Au1 Pt1 Ti1 (#107) | WC | N(E) within ~0.2 eV of E$_{F}$: 0.474 states/eV per atom | mean Fermi velocity ⟨v$_{F}$⟩: 3.996 10⁵ m/s
BaTiAs2 (P63/mmc), +3.6% biaxial strain in the (0001) plane, other dimensions held | LDA (VWN) | N(E) within ~0.2 eV of E$_{F}$: 0.362 states/eV per atom
Ni5 Pt1 (#187), +0.75% biaxial strain in the (0001) plane | MS-B86bl (remark: doubtful: the cell isn't fully relaxed) | N(E) within ~0.2 eV of E$_{F}$: 1.079 states/eV per atom | near-E$_{F}$ spin polarization: -69.35 % | highest spin magnetic moment among all atomic sites: 0.916 Bohr magnetons | ΔE vs. the undeformed cell: -12.31 meV/atom | average in-plane stress (tensile positive): 1.397 GPa
NiAsS (nickel arsenide sulfide) (#31) | HSE | N(E) within ~0.2 eV of E$_{F}$: 0.477 states/eV per atom